Simulation summary

Calculations on SrHf(BO₃)₂ (#148) with DFT-r2SCAN yield a Pugh's ratio B/G of 2.22, a P-wave velocity V_P of 5.85 km s⁻¹, a transverse sound velocity of 3.11 km s⁻¹, an average sound speed v_avg of 3.47 km s⁻¹, a Debye temperature of 450 K and a minimum lattice contribution to the thermal conductivity of 1.3 W/m-K. Calculations on NbCoNi₄ (#216) with DFT-r2SCAN yield a Nb 4d contribution to N(E_F) in states per eV per Nb atom of 0.48, a Co 3d contribution to N(E_F) in states per eV per Co atom of 0.28 and a Ni 3d contribution to N(E_F) in states per eV per Ni atom of 0.35. Calculations on La₂Sc₂Ge₂C (#139) with DFT-r2SCAN yield a shear modulus of 52.8 GPa, a Young's modulus of 128 GPa, a Poisson's ratio of 0.21, a density of 5.39 g/cm^3, a bulk modulus −V(∂P/∂V) of 72.9 GPa and a universal anisotropy index A^U of 0.67. Calculations on Cs₆ZnF₈ (#148) with DFT-HSE06 yield a computed minimum direct band gap of 7.07 eV and a computed band gap including spin-orbit coupling of 7.07 eV. With r2SCAN+U, we obtain for K₃Cr₃TiO₈ (#166) an effective mass of electrons of 3.20 m0. Calculations on ScHfNi₄ (#216) with DFT-r2SCAN yield an elastic constant C11 of 266 GPa, an elastic constant C12 of 130 GPa and an elastic constant C44 of 101 GPa. With r2SCAN+rVV10, we obtain for NaLiMnTe₂ (#156) an absolute local spin moment on Mn including SOC of 4.34 μ_B. Calculations on Sc₂Rh₄ZnAl (#123) with DFT-r2SCAN yield a bulk modulus B_0 of 174 GPa.